{"formula": "MoCu2Ni", "sg": "No. 123", "case": "at the lattice parameters of MoRu2Ni", "xc": "HSE06 hybrid DFT", "density of states within about 0.2 eV of the Fermi level [states/eV per atom]": 0.201, "spin polarisation near the Fermi level [%]": -23.05, "largest spin moment on one atom [μB]": 1.976}
{"formula": "Hg2Pd3", "sg": "No. 12", "case": "at the lattice parameters of Hg2Ag3", "xc": "HSE06 hybrid DFT", "density of states within about 0.2 eV of the Fermi level [states/eV per atom]": 0.346}
{"formula": "Pd2AuSn", "sg": "No. 225", "xc": "HSE06 hybrid DFT", "density of states within about 0.2 eV of the Fermi level [states/eV per atom]": 0.302, "mean Fermi velocity [10⁵ m/s]": 12.15}
{"formula": "Zn2Cu", "sg": "No. 129", "case": "at the lattice parameters of Ag2Cu", "xc": "AM05", "density of states within about 0.2 eV of the Fermi level [states/eV per atom]": 0.306}
{"formula": "V3PtN", "sg": "No. 221", "xc": "GAM", "density of states within about 0.2 eV of the Fermi level [states/eV per atom]": 0.943}
{"formula": "ordered WSi0.5Ge0.5", "sg": "No. 10", "xc": "r2SCAN meta-GGA", "density of states within about 0.2 eV of the Fermi level [states/eV per atom]": 0.602, "mean Fermi velocity [10⁵ m/s]": 7.020, "Drude plasma energy (mean over directions) [eV]": 7.982, "resistivity times mean free path, ρλ (mean over directions) [10⁻¹⁶ Ω m²]": 6.207}
{"formula": "Au2AgSn", "sg": "No. 123", "xc": "WC", "density of states within about 0.2 eV of the Fermi level [states/eV per atom]": 0.278, "mean Fermi velocity [10⁵ m/s]": 10.08}
{"formula": "Al3Ge", "sg": "No. 221", "xc": "DFT-LDA", "density of states within about 0.2 eV of the Fermi level [states/eV per atom]": 0.425}
{"formula": "B32 LiAl", "case": "+2.25% equibiaxial strain in (110)", "xc": "BLYP", "density of states within about 0.2 eV of the Fermi level [states/eV per atom]": 0.181, "mean Fermi velocity [10⁵ m/s]": 5.379, "energy relative to the unstrained cell [meV/atom]": 5.028, "mean in-plane stress, positive in tension [GPa]": 2.130}
{"formula": "In3Ga2N4As", "sg": "R3m", "xc": "optB88-vdW", "density of states within about 0.2 eV of the Fermi level [states/eV per atom]": 0.050}
{"formula": "Ta3CuZn2", "sg": "No. 123", "xc": "WC", "density of states within about 0.2 eV of the Fermi level [states/eV per atom]": 0.559}
{"formula": "ZrTiP2O", "sg": "No. 12", "xc": "MVS", "density of states within about 0.2 eV of the Fermi level [states/eV per atom]": 0.160}
{"formula": "YAg2Al", "sg": "No. 225", "xc": "r2SCAN meta-GGA", "density of states within about 0.2 eV of the Fermi level [states/eV per atom]": 0.336, "mean Fermi velocity [10⁵ m/s]": 7.149, "Drude plasma energy (mean over directions) [eV]": 4.918, "resistivity times mean free path, ρλ (mean over directions) [10⁻¹⁶ Ω m²]": 15.47}
{"formula": "Hf3CN2", "sg": "I4/mmm", "case": "on the lattice of Ti3CN2", "xc": "vdW-DF-C09", "density of states within about 0.2 eV of the Fermi level [states/eV per atom]": 0.203}
{"formula": "YCu2Al3", "sg": "P6/mmm", "xc": "r2SCAN meta-GGA", "density of states within about 0.2 eV of the Fermi level [states/eV per atom]": 0.234}
{"formula": "TaWSe3S", "sg": "No. 6", "case": "+0.75% equibiaxial strain in (001)", "xc": "r2SCAN+D3(BJ)", "density of states within about 0.2 eV of the Fermi level [states/eV per atom]": 0.449, "energy relative to the unstrained cell [meV/atom]": 1.780, "mean in-plane stress, positive in tension [GPa]": 1.813}
{"formula": "Cd2YSnN", "sg": "No. 123", "xc": "r2SCAN meta-GGA", "density of states within about 0.2 eV of the Fermi level [states/eV per atom]": 0.213, "shear modulus (Hill average) [GPa]": 41.34, "Young's modulus (Hill average) [GPa]": 106.8, "elastic constant C11 [GPa]": 117.0, "elastic constant C12 [GPa]": 71.84, "elastic constant C13 [GPa]": 52.56}
{"formula": "ZrTaNb2N4", "sg": "No. 25", "xc": "LAK", "density of states within about 0.2 eV of the Fermi level [states/eV per atom]": 0.347}
{"formula": "BaAuZnIn", "sg": "No. 160", "xc": "vdW-DF3-opt2", "density of states within about 0.2 eV of the Fermi level [states/eV per atom]": 0.752, "mean Fermi velocity [10⁵ m/s]": 3.940}
{"formula": "Pt2HfGe2", "sg": "No. 139", "xc": "r2SCAN meta-GGA", "density of states within about 0.2 eV of the Fermi level [states/eV per atom]": 0.439}
{"formula": "ordered Hf0.5Zr0.5Rh2", "sg": "No. 216", "xc": "HSE06 hybrid DFT", "density of states within about 0.2 eV of the Fermi level [states/eV per atom]": 0.816}
{"formula": "ordered Ba0.5Ca0.5AuAg", "sg": "No. 164", "xc": "MS-B86bl", "density of states within about 0.2 eV of the Fermi level [states/eV per atom]": 0.308}
{"formula": "CaCu2GaSi", "sg": "No. 107", "xc": "HSE06 hybrid DFT", "density of states within about 0.2 eV of the Fermi level [states/eV per atom]": 0.303}
{"formula": "FeNiP", "sg": "No. 189", "case": "[11-20], [0001] shear strain component = +5.4%", "xc": "HSE06 hybrid DFT", "density of states within about 0.2 eV of the Fermi level [states/eV per atom]": 0.208, "spin polarisation near the Fermi level [%]": 40.65, "largest spin moment on one atom [μB]": 3.209}
{"formula": "Mo3N", "sg": "P6322", "xc": "DFT-LDA", "density of states within about 0.2 eV of the Fermi level [states/eV per atom]": 0.671}
{"formula": "V3Ir5", "sg": "No. 38", "xc": "DFT (PBEsol)", "density of states within about 0.2 eV of the Fermi level [states/eV per atom]": 0.784, "shear modulus (Hill average) [GPa]": 174.8, "Young's modulus (Hill average) [GPa]": 444.8, "Poisson's ratio (Hill average)": 0.272, "longitudinal speed of sound in a polycrystal [km/s]": 5.719, "transverse speed of sound in a polycrystal [km/s]": 3.199}
{"formula": "V3C2", "sg": "R-3c", "xc": "HSE06 hybrid DFT", "density of states within about 0.2 eV of the Fermi level [states/eV per atom]": 0.454, "shear modulus (Hill average) [GPa]": 131.8, "Young's modulus (Hill average) [GPa]": 344.0, "elastic constant C11 [GPa]": 460.0, "elastic constant C12 [GPa]": 236.2, "elastic constant C13 [GPa]": 184.8}
{"formula": "Y3InO", "sg": "No. 221", "case": "at the lattice parameters of Y3AlO", "xc": "SG4", "density of states within about 0.2 eV of the Fermi level [states/eV per atom]": 0.528}
{"formula": "ScSnN", "sg": "No. 187", "xc": "DFT-LDA", "density of states within about 0.2 eV of the Fermi level [states/eV per atom]": 0.250}
{"formula": "CoRh2Ni", "sg": "I-4m2", "case": "on the lattice of CoRh2Pt", "xc": "rMS-RPBEl", "density of states within about 0.2 eV of the Fermi level [states/eV per atom]": 1.326, "mean Fermi velocity [10⁵ m/s]": 2.232, "spin polarisation near the Fermi level [%]": -12.65, "largest spin moment on one atom [μB]": 2.195}
{"formula": "HfCo5", "sg": "No. 65", "xc": "DFT (PBEsol)", "density of states within about 0.2 eV of the Fermi level [states/eV per atom]": 0.881, "spin polarisation near the Fermi level [%]": -44.09, "shear modulus (Hill average) [GPa]": 96.19, "Young's modulus (Hill average) [GPa]": 250.4, "largest spin moment on one atom [μB]": 1.366, "Poisson's ratio (Hill average)": 0.302}
{"formula": "Ti2IrRh", "sg": "No. 225", "xc": "r2SCAN+D3(BJ)-ATM", "density of states within about 0.2 eV of the Fermi level [states/eV per atom]": 1.256, "mean Fermi velocity [10⁵ m/s]": 3.411}